Computed values

At the HSE06 + SOC level, conduction electrons in anti-Ruddlesden-Popper Ca4Sb2O (space group I4/mmm) shows a Seebeck coefficient at 600 K and a carrier concentration of 1e+18 cm⁻³ of -434 μV/K, a Seebeck coefficient at 600 K and a carrier concentration of 1e+19 cm⁻³ of -242 μV/K and a Seebeck coefficient at 600 K and a carrier concentration of 1e+20 cm⁻³ of -91 μV/K.
At the HSE06 + SOC level, holes in the valence band of germanium diarsenide (space group Pbam) shows a Seebeck coefficient at 600 K and a carrier concentration of 1e+18 cm⁻³ of 617 μV/K, a Seebeck coefficient at 600 K and a carrier concentration of 1e+19 cm⁻³ of 420 μV/K, a Seebeck coefficient at 600 K and a carrier concentration of 1e+20 cm⁻³ of 228 μV/K and a Seebeck coefficient at 600 K and a carrier concentration of 1e+21 cm⁻³ of 55 μV/K.
At the r2SCAN + SOC level, conduction electrons in AgMg2GaSe4 (space group I-42m) shows a Seebeck coefficient at 600 K and a carrier concentration of 1e+18 cm⁻³ of -365 μV/K, a Seebeck coefficient at 600 K and a carrier concentration of 1e+19 cm⁻³ of -180 μV/K and a Seebeck coefficient at 600 K and a carrier concentration of 1e+20 cm⁻³ of -57 μV/K.
According to r2SCAN + SOC, holes in the valence band of Cu3SbS4 (space group Pmn21) (remark: The undoped crystal's own electrons and holes change the coefficient by 10 μV/K or more up to 10²⁰ per cm³ at 300 K, up to 10²⁰ at 600 K and up to 10²¹ at 900 K, and the second set's often at heavier doping and lower temperature too. Those values, of which some even have their sign reversed, hang on the gap, and on giving electrons and holes the same relaxation time. r2SCAN usually makes a gap too narrow. HSE06 gives these bands a gap of 0.49 eV) has a Seebeck coefficient at 600 K and a carrier concentration of 1e+18 cm⁻³ of -44 μV/K, a Seebeck coefficient at 600 K and a carrier concentration of 1e+19 cm⁻³ of -33 μV/K, a Seebeck coefficient at 600 K and a carrier concentration of 1e+20 cm⁻³ of 70 μV/K and a Seebeck coefficient at 600 K and a carrier concentration of 1e+21 cm⁻³ of 114 μV/K.
According to r2SCAN + SOC, conduction electrons in AgZnF3 (space group Pm-3m) has a Seebeck coefficient at 600 K and a carrier concentration of 1e+18 cm⁻³ of -478 μV/K, a Seebeck coefficient at 600 K and a carrier concentration of 1e+19 cm⁻³ of -283 μV/K and a Seebeck coefficient at 600 K and a carrier concentration of 1e+20 cm⁻³ of -113 μV/K.
According to HSE06 + SOC, holes in the valence band of BaCaMgSb2 (space group Cmc21) has a Seebeck coefficient at 600 K and a carrier concentration of 1e+18 cm⁻³ of 449 μV/K, a Seebeck coefficient at 600 K and a carrier concentration of 1e+19 cm⁻³ of 260 μV/K and a Seebeck coefficient at 600 K and a carrier concentration of 1e+20 cm⁻³ of 109 μV/K.
According to HSE06 + SOC, electrons in B6As (space group R-3m) has a Seebeck coefficient at 600 K and a carrier concentration of 1e+18 cm⁻³ of -571 μV/K, a Seebeck coefficient at 600 K and a carrier concentration of 1e+19 cm⁻³ of -374 μV/K, a Seebeck coefficient at 600 K and a carrier concentration of 1e+20 cm⁻³ of -188 μV/K and a Seebeck coefficient at 600 K and a carrier concentration of 1e+21 cm⁻³ of -64 μV/K.
At the r2SCAN + SOC level, conduction electrons in RbSc3F10 (space group Pmma) shows a Seebeck coefficient at 600 K and a carrier concentration of 1e+18 cm⁻³ of -775 μV/K, a Seebeck coefficient at 600 K and a carrier concentration of 1e+19 cm⁻³ of -576 μV/K, a Seebeck coefficient at 600 K and a carrier concentration of 1e+20 cm⁻³ of -380 μV/K and a Seebeck coefficient at 600 K and a carrier concentration of 1e+21 cm⁻³ of -192 μV/K.